baddeleyite (ZrO2), Cl replacing O (ClO), charge +2, spin 1/2, on the O site with 3 Zr at a mean 2.09 Å, about C1 symmetry, nucleus: Zr with 7 O at 2.05 to 2.31 Å, 2.15 Å from the atom with the most spin by DD-PBE0 on HSE06 geometries (remark: this charge is never the stable one; the isotropic part lacks core polarization) → ⁹¹Zr anisotropic hyperfine coupling constant b (A∥ = a + 2b) 0.53 MHz
HfZrO4 in Pc, Zr vacancy defect (VZr), polar orthorhombic phase, Hf and Zr in alternate (001) planes, charge -3, spin 1/2, about C1 symmetry, nucleus: Zr with 7 O at 2.03 to 2.28 Å, 3.2 Å from the atom with the most spin by r²SCAN on HSE06 geometries (remark: this charge is never the stable one; the isotropic part lacks core polarization; in a test radical the isotropic part was over 25% off the all-electron value) → ⁹¹Zr anisotropic hyperfine coupling constant b (A∥ = a + 2b) -0.15 MHz